{"formula": "orthorhombic Zr2PtPd", "sg": "#31", "xc": "SevenNet-l3i5 (machine-learned potential)", "formation energy [eV per atom]": -0.88}
{"formula": "Ba2UNiO6", "sg": "Fm-3m", "xc": "DFT (PBEsol)", "formation energy [eV per atom]": -2.68}
{"formula": "triclinic Mg2Ta2O7", "sg": "#2", "xc": "r2SCAN meta-GGA", "formation energy [eV per atom]": -3.12}
{"formula": "BaSiF6", "sg": "Fm-3m", "observed": "BaSiF6 (R-3m): formation enthalpy = -3.749 eV/atom (298 K)", "xc": "r2SCAN+D4", "formation energy [eV per atom]": -3.77}
{"formula": "tetragonal Pt4In", "sg": "#87", "xc": "PET-OMAD-S (machine-learned potential)", "formation energy [eV per atom]": -0.22}
{"formula": "orthorhombic YAgHfS4", "sg": "#74", "xc": "r2SCAN meta-GGA", "formation energy [eV per atom]": -1.71}
{"formula": "rhombohedral Pt6Zn8Al", "sg": "#148", "xc": "r2SCAN+rVV10", "formation energy [eV per atom]": -0.50}
{"formula": "triclinic Au2N4TeSe", "sg": "#1", "xc": "r2SCAN+rVV10", "remark": "doubtful: it includes the strain energy of another functional's geometry", "formation energy [eV per atom]": -0.02}
{"formula": "TiTaNb2C3", "sg": "R3m", "xc": "DFT (PBEsol)", "formation energy [eV per atom]": -0.68}
{"formula": "tetragonal MgCu2SnTe4", "sg": "#111", "xc": "PET-OMAD-S (machine-learned potential)", "formation energy [eV per atom]": -0.25}
{"formula": "BaLaSiGe", "sg": "Cmc21", "xc": "r2SCAN-L", "remark": "doubtful: it includes the strain energy of another functional's geometry", "formation energy [eV per atom]": -0.70}
{"formula": "tetragonal Sn5CGe4", "sg": "#82", "xc": "WC", "remark": "doubtful: it includes the strain energy of another functional's geometry", "formation energy [eV per atom]": 0.24}
{"formula": "tetragonal Ni3InAl2", "sg": "#123", "xc": "GAM", "remark": "doubtful: it includes the strain energy of another functional's geometry", "formation energy [eV per atom]": -0.50}
{"formula": "hexagonal Ti5Ru", "sg": "#194", "xc": "r2SCAN-L", "remark": "doubtful: it includes the strain energy of another functional's geometry", "formation energy [eV per atom]": -0.16}
{"formula": "tetragonal BaWFeP2", "sg": "#119", "xc": "DFT (PBEsol)", "formation energy [eV per atom]": -0.66}
{"formula": "BaPt2Al2", "sg": "I4/mmm", "xc": "HSE06 hybrid DFT", "remark": "doubtful: it includes the strain energy of another functional's geometry", "formation energy [eV per atom]": -1.01}